formula	system	functional	remark	minimum E_seg with respect to an equivalent bulk CuAl2 site (negative if bound) [eV]
Ta_Cu substitution at the (101)[010] STGB in θ-CuAl2	with 1.08 solute atoms per square nanometre	r²SCAN	not checked against measurements; a lower structure of the clean boundary exists	-0.72